Calculated properties

[MACE-MPA-0 (machine-learned potential)] LaRuGeSi (P21/m): Voigt–Reuss–Hill shear modulus = 55.80 GPa, Hill Young's modulus E_H = 143.2 GPa, Poisson's ratio (Hill) = 0.283, longitudinal wave velocity of the polycrystalline aggregate = 5.079 km s⁻¹, transverse acoustic velocity v_T in polycrystalline form = 2.793 km s⁻¹, elastic Debye temperature θ_D = 342.8 K
[DFT (LDA)] Cs2Ag2ZrSe4 (C222): mean atomic volume = 29 Å3/atom
[hybrid DFT (HSE06)] Y2SnTe4 (P1), Cm order: ρ_calc = 5.455 g/cc, mean nearest-neighbour (NN) spacing = 3.035 Å
[MACE-MPA-0 (machine-learned potential)] Sn4Zn2S3Se3 (C2/m), at 6 GPa: mean atomic volume = 21 Å3/atom
[hybrid DFT (HSE06)] In3Al2Sb3As2 (Cm): mean atomic volume = 30 Å3/atom
[r2SCAN+rVV10] K2MgCoH6 (P-3m1), at 10 GPa: mean atomic volume = 10 Å3/atom
[PET-OMat-S (machine-learned potential)] Ag2SnSbTe4 (P2/m): Voigt–Reuss–Hill shear modulus = 17.15 GPa, Hill Young's modulus E_H = 45.93 GPa, Poisson's ratio (Hill) = 0.339, longitudinal wave velocity of the polycrystalline aggregate = 3.163 km s⁻¹, transverse acoustic velocity v_T in polycrystalline form = 1.560 km s⁻¹, elastic Debye temperature θ_D = 170.8 K
[PET-OMat-S (machine-learned potential)] Zn3Sn2Se2Te3 (C2/m): mean atomic volume = 26 Å3/atom
[hybrid DFT (HSE06)] La2Hf2O7 (P21), on the lattice of La2Ti2O7: calculated E_g (direct) = 5.626 eV, hole conductivity effective mass (directional harmonic mean) = 2.405 m_e
[rev-vdW-DF2] HfZrSn2Se2Te6 (Pm): ρ_calc = 6.518 g/cc, mean nearest-neighbour (NN) spacing = 2.805 Å, unit-cell parameter a = 7.231 Å, b-axis length = 3.896 Å, lattice parameter c = 12.94 Å, lattice angle β of the conventional cell = 90.69 °
[PET-OMAD-S (machine-learned potential)] Mo3SiC (Cmcm): heat of formation = -0.3 eV/atom
[DFT (PBEsol)] LaFeSn2 (Cmcm): mean atomic volume = 23 Å3/atom
[r2SCAN+rVV10] Bi3SbS2Te4 (R3m), -1.2% biaxial strain in the (0001) plane: calculated energy gap = 1.0 eV
[hybrid DFT (HSE06)] URuIn5 (P4/mmm) (remark: not the ground state): calculated energy gap = 0.0 eV
[DFT (PBEsol)] Co6CuAu (P2/m): total magnetic moment per atom = 1.2 Bohr magnetons per atom
[DFT (PBEsol)] Lu2CN2O2 (P63/mmc), on the lattice of In2CN2O2: CBM effective mass = 0.66 m_e
[DFT (r2SCAN)] RbTlSc2Se4 (P-6m2): C13 = 26.36 GPa, C33 = 87.00 GPa, C44 = 25.69 GPa, Poisson's ratio (Hill) = 0.255, longitudinal wave velocity of the polycrystalline aggregate = 3.885 km s⁻¹, transverse acoustic velocity v_T in polycrystalline form = 2.229 km s⁻¹
[BEEF-vdW] LuAgO2 (P63/mmc): heat of formation = -2.3 eV/atom
[mBEEF] Mg4FeSTe4 (I-4) (remark: doubtful: it includes the strain energy of another functional's geometry): heat of formation = -0.9 eV/atom
[hybrid DFT (HSE06)] CdSiO3 (P21/c): CBM effective mass = 0.39 m_e
[DFT (r2SCAN)] VWO5 (C2/c) (remark: doubtful: it includes the strain energy of another functional's geometry): heat of formation = -2.4 eV/atom
[MACE-MPA-0 (machine-learned potential)] Ir2Ni4Sn2C (P4/mmm): mean atomic volume = 13 Å3/atom
[DFT (PBEsol)] Mn5CuGe2 (Amm2), -3% uniaxial strain along [010], other dimensions held: DOS within ~0.2 eV of E_F = 0.879 states/eV per atom, spin polarization ratio near the Fermi energy = 31.82 %, maximum spin magnetic moment on a single atom = 1.843 μ_B, energy relative to the unstrained structure = 10.83 meV per atom, uniaxial stress (tension positive) = -9.955 GPa
[hybrid DFT (HSE06)] Cu3Co2PtNi2 (Fmmm) (remark: doubtful: it relaxed to a cell whose proportions differ from the given one's by over 8%): DOS within ~0.2 eV of E_F = 0.288 states/eV per atom, spin polarization ratio near the Fermi energy = -21.80 %, maximum spin magnetic moment on a single atom = 2.087 μ_B
[DFT (PBEsol)] V4FeTe4 (I4/m): mean atomic volume = 19 Å3/atom
[TM] CaNiSi2 (Cmmm): mean atomic volume = 16 Å3/atom
[hybrid DFT (HSE06)] MgCdGe (F-43m): calculated energy gap = 0.0 eV
[DFT (PBEsol)] NaGaTe2 (R-3m): DOS within ~0.2 eV of E_F = 0.309 states/eV per atom, mean magnitude of the group velocity on the Fermi surface = 4.746 10⁵ m/s
[DFT (r2SCAN)] ScZr2Cu3Al3 (Amm2): heat of formation = -0.5 eV/atom
[rSCAN] Ca2Ga2O5 (Ima2), +2% biaxial strain in the (001) plane: calculated E_g (direct) = 2.487 eV
[HSEsol] Sr3TiSiO7 (I4mm) (remark: doubtful): hole conductivity effective mass (directional harmonic mean) = 5.120 m_e
[PET-OMat-S (machine-learned potential)] ScTiCu (P-62m): bulk elastic modulus = 92 GPa